DFT results

compound	space group	case	method	result	measured
BiAgCs2	Cmcm	-	r2SCAN	average volume per atom 44 Å³ per atom	-
HP-Bi2O3	P31c	-	DD-r2SCANH with spin-orbit coupling	computed band-gap energy 2.9 eV	Bi2O3 (α, monoclinic, P21/c): band gap = 2.8 eV
Sn3Au2Mn	P63/mmc	-	r2SCAN	ΔEf -0.1 eV/atom	-
In2MnV	P4mm	-	r2SCAN	magnetization M 0.2 μB per atom	-
ScHfPt2GeAs	P21/m	-	r2SCAN+D4	magnetization M 0.0 μB per atom	-
RuV2O6	P21/c	-	r2SCAN+U	crystallographic density Dx 5.47 g/cm^3; energy above the lowest-energy combination of other phases 10 meV/atom; density of states at the Fermi energy 0.16 per eV per atom	-
VRhS3	P21/m	-	r2SCAN+rVV10	computed lowest direct bandgap 0.55 eV	-
TiPdO3	R-3	start: r²SCAN	DFT (r2SCAN)	starting DFT (r2SCAN) gap for G0W0 1.13 eV	-
HfCu2O4	P-1	-	r2SCAN	maximum on-site magnetic moment 0.64 μ_B; spontaneous magnetization 0.00 T; magnetic energy difference ΔE = E_other − EFM (lowest-energy other order) -51 meV per magnetic atom	-
Mn3TiHfSi	R3m	-	r2SCAN	average volume per atom 14 Å³ per atom	-
copper cobaltite	I41/amd	-	r2SCAN	spin-spiral stabilization energy relative to the most stable collinear configuration 1.3 meV per magnetic atom; spin-spiral twist rate q 342 ° per nm; modulation period of the spiral spin structure 11 Å; angle away from parallel or antiparallel alignment for the spiral's nearest rotating spins 65 deg	-
iron(III) fluoride	P41212	-	r2SCAN+U	ΔEf -2.4 eV/atom	FeF3 (R-3c): formation enthalpy = -1042 kJ/mol, or -2.7 eV/atom (298 K)